Q: What does DFT-r2SCAN give for HfIrCu in Cmcm?
A: The magnitude of C_Q(Ir) is 184 MHz and the maximum iridium nuclear quadrupole resonance (NQR) frequency is 92.0 MHz.

Q: What does DFT-r2SCAN give for CuAu-ordered copper aluminium disulphide?
A: The ordinary index of refraction n_o (E ⊥ c) is 2.416 and the refractive index for light polarized along the c axis is 2.493.
Experimentally, CuAlS2 (chalcopyrite, I-42d) has a refractive index of 2.4.